{"formula": "hydroxylated (101) surface of α-cristobalite SiO2, 4.9 OH nm⁻², all single silanols", "case": "reaction O-WCl4* + H2S → O-WCl3(SH)* + HCl (co-reactant's ligand exchange; following O-H* + WCl5 → O-WCl4* + HCl; the grafted W is bonded to one O and one OH of the surface), 1.63 nm² cell", "xc": "rev-vdW-DF2//r2SCAN+rVV10", "remark": "r2SCAN+rVV10 missed its lab check on barriers; the saddle may be that of another motion", "activation barrier (from the adsorbed state) [eV]": 0.75, "transition-state energy (relative to the separated reactants) [eV]": -0.08, "reverse barrier (from the adsorbed products) [eV]": 0.02, "overall barrier (largest rise from any state to a later one, desorption included) [eV]": 0.85}
{"formula": "H/Ge(001)-(2×1), H-covered everywhere but the reaction site", "case": "reaction SnH3* + H* → SnH2* + H2(g) (elimination from an adsorbed fragment; the group's H leaves with the other site's H) at neighbouring atoms of two dimers in one row (Ge-SnH3 and Ge-H), 2.56 nm² cell", "xc": "r2SCAN+rVV10", "remark": "not checked against measurements", "activation barrier [eV]": 1.74, "reverse barrier (from the adsorbed products) [eV]": 1.32}